crystal, case, method, remark, result
"fluorinated monoclinic HfO2(-111), with 18.3 F per nm²", "ligand transfer F* + SnCl2 → Cl* + SnFCl, which hands Cl to a top Hf atom (originally bonded to 5 F and 3 O), 1.31 nm² cell", rev-vdW-DF2//r²SCAN+rVV10, "not checked against measurements; the product has a lower form; the starting site has a lower form; the surface is metastable, as it has a lower form", ΔE_r from isolated reactants to desorbed products 2.24 eV
dissociation of adsorbed CH3CH2I into adsorbed CH3CHI and H on CO-precovered Ru(0001) (9.8 CO per nm²), 1.02 nm² cell, rev-vdW-DF2, not checked against measurements; an adsorbed state may be short-lived, Δ_rE for separately adsorbed species 0.76 eV
reaction Ti(CH3NCH2)(N(CH3)2)Cl2* → Ti(N(CH3)2)Cl2* + CH3NCH2* on Si-terminated C49-TiSi2(021) (axes a < c < b), -, RPBE//rev-vdW-DF2, this method puts whole depositions too far uphill, Δ_rE for separately adsorbed species -0.22 eV
step AlI2* + CuI* → AlI3* + Cu* on θ-CuAl2(101) terminated by Al/Cu, -, r²SCAN+rVV10//rev-vdW-DF2, this method puts whole depositions too far uphill, Δ_rE for separately adsorbed species 0.05 eV